Computed values

β-germanium tetrabromide by r²SCAN+rVV10 -> D_calc 3.90 g cm⁻³, energy relative to competing phases -163 meV/atom, atomization energy per atom 2.67 eV atom⁻¹
RbSn3Sb3 [P3m1] by HSE06 -> D_calc 5.35 g cm⁻³, energy relative to competing phases 65 meV/atom
cadmium nickel indium oxide (Cd₃Ni₂InO₆) [#12] by r²SCAN -> reflectance difference between polarizations at 555 nm 1 points
Li2RhAs [F-43m] by PBEsol -> formation enthalpy -0.5 eV atom⁻¹
Be₄AlAsSe₄ [#36], (5 1 0)-oriented surface by r²SCAN -> specific surface energy 0.5 J/m^2
molybdenum silicide (Mo₂Si) [#140], (1 0 3)-oriented surface by r²SCAN -> specific surface energy 2.8 J/m^2
GaO [Imm2] by r²SCAN -> magnetic moment per atom 0.0 μ_B/atom
CuGa₃P₂Se₂ [#115] by Boltzmann equation in r²SCAN -> fractional contribution of intermode tunnelling to κ_ph at T = 300 K from the phonon Boltzmann equation in r2SCAN 0.91 %, κ_L,max/κ_L,min at 300 K (r2SCAN, BTE) 1.85, lowest directional κ_L at 300 K (r2SCAN, phonon BTE) 6.71 W/m-K, mean phonon Γ/ω at 300 K (r2SCAN BTE) 1.36 %, κ_l,avg (300 K, phonon BTE, r2SCAN) 10.50 W/m-K